Relaxed structures from a DFT study of interstitial H in amorphous SnO2

They can include metastable forms and reference structures, such as a clean host or a free molecule. Learned potentials proposed many of the starting structures, and made any amorphous part.

A periodic cell (HO104Sn52, charge -1), relaxed in HSE06:
157
Lattice="12.6216 0 0 0 12.6216 0 0 0 12.6216" pbc="T T T"
O 3.675 1.693 0.093
O 11.196 3.856 0.195
Sn 11.685 5.837 0.522
Sn 12.38 2.283 0.581
O 12.374 7.744 0.56
O 8.662 11.639 0.56
O 9.465 8.477 0.713
O 0.955 5.182 0.874
O 7.193 7.284 0.92
Sn 5.258 6.564 1.136
O 11.169 10.646 1.306
O 3.122 11.611 1.295
O 7.744 1.243 1.445
O 5.401 2.688 1.368
O 11.175 1.005 1.453
Sn 4.853 10.49 1.519
Sn 0.179 9.531 1.652
O 6.799 10.167 1.691
O 4.541 8.397 1.788
O 1.229 2.223 1.865
O 9.023 3.91 1.898
Sn 4.067 1.334 1.999
Sn 7.186 3.187 1.985
O 5.548 12.412 1.962
O 6.138 5.121 2.212
Sn 8.022 8.611 2.213
Sn 7.607 11.974 2.356
O 11.167 5.905 2.503
O 2.022 9.381 2.487
O 0.556 11.462 2.455
O 3.819 6.118 2.6
Sn 11.268 12.228 2.78
O 9.112 10.07 2.933
O 3.426 3.257 3.051
O 11.892 8.441 3.055
Sn 1.393 3.647 3.17
Sn 3.17 7.924 3.213
O 11.836 3.416 3.322
Sn 2.357 11.407 3.292
O 3.061 0.618 3.502
Sn 10.07 4.537 3.519
O 1.315 5.529 3.545
O 4.247 10.425 3.524
O 9.258 12.556 3.492
O 6.61 8.214 3.623
Sn 4.823 4.575 3.666
O 9.121 7.535 3.674
O 6.454 3.191 3.93
Sn 12.466 6.718 4.017
Sn 10.361 9.148 4.204
O 11.441 10.837 4.365
O 6.972 11.273 4.37
O 11.939 0.681 4.463
O 1.575 7.787 4.536
O 8.398 5.046 4.614
O 9.693 2.939 4.774
Sn 5.67 9.638 4.806
Sn 7.631 6.9 4.919
O 4.097 8.19 4.935
O 5.934 5.824 5.009
Sn 11.67 2.523 5.11
O 1.081 3.132 5.17
O 11.277 5.38 5.157
O 1.663 11.63 5.215
O 3.677 4.808 5.368
Sn 8.584 12.162 5.384
O 11.528 7.925 5.472
Sn 7.741 3.225 5.641
O 7.614 1.271 5.692
O 9.221 9.99 5.669
O 4.571 0.074 5.89
Sn 12.213 11.831 5.942
O 6.832 8.38 6.12
Sn 2.53 7.586 6.287
Sn 2.692 0.325 6.442
O 8.931 7.133 6.505
O 10.268 12.441 6.527
Sn 2.218 4.08 6.624
O 5.248 10.138 6.734
O 0.656 0.757 6.815
Sn 5.101 5.42 6.773
O 1.463 5.982 6.752
Sn 10.816 6.571 6.762
O 6.019 3.58 6.851
O 11.221 2.647 7.04
O 3.147 2.217 7.082
O 2.51 9.211 7.249
O 7.739 11.757 7.238
O 4.199 7.151 7.344
Sn 8.915 9.064 7.348
Sn 5.756 12.057 7.275
O 12.536 10.492 7.411
O 8.499 4.346 7.491
Sn 5.701 8.39 7.859
O 3.76 4.544 7.999
O 6.469 6.333 7.957
O 0.936 3.623 8.069
O 10.568 8.153 8.092
O 2.807 11.905 8.095
O 11.165 5.339 8.241
Sn 12.603 1.882 8.329
Sn 4.739 2.863 8.411
O 5.538 1.062 8.549
O 8.808 1.782 8.452
Sn 9.916 3.378 8.538
Sn 9.367 12.545 8.486
O 7.435 9.184 8.59
Sn 1.736 10.332 8.59
O 9.793 10.543 8.576
O 11.261 0.506 9.044
Sn 11.502 9.658 9.107
O 5.604 11.271 9.128
Sn 7.431 5.114 9.224
O 0.522 8.459 9.312
Sn 0.077 4.899 9.476
O 11.593 3.204 9.686
O 1.07 1.116 9.772
O 5.946 3.923 9.815
O 5.314 8.752 9.783
O 0.285 10.974 9.913
O 1.925 5.091 10.038
O 8.139 12.155 10.112
O 9.007 4.246 10.154
Sn 7.029 10.359 10.228
O 3.976 2.389 10.289
O 7.737 6.714 10.314
O 2.663 9.78 10.328
Sn 5.253 0.185 10.395
O 3.394 12.42 10.848
Sn 12.19 12.612 10.799
O 11.119 9.018 11.031
O 12.241 6.133 11.078
Sn 3.905 8.345 11.113
Sn 2.36 1.548 11.235
Sn 0.408 8.099 11.292
O 8.317 9.341 11.303
O 10.527 11.728 11.258
O 6.343 1.528 11.381
H 11.762 1.574 11.626
O 9.343 1.949 11.733
O 2.278 7.257 11.665
O 6.253 11.567 11.68
O 1.254 3.083 11.852
Sn 5.285 3.176 11.907
O 5.097 7.013 11.885
Sn 8.046 0.53 12.025
Sn 2.163 5.055 11.967
Sn 8.451 7.369 11.959
Sn 2.468 11.059 12.025
O 1.147 0.03 12.131
Sn 9.204 3.846 12.202
O 4.166 9.929 12.319
O 9.692 5.849 12.442
O 1.002 9.78 12.443
Sn 9.96 10.223 12.371
O 4.044 4.654 12.459
O 7.186 3.903 12.567
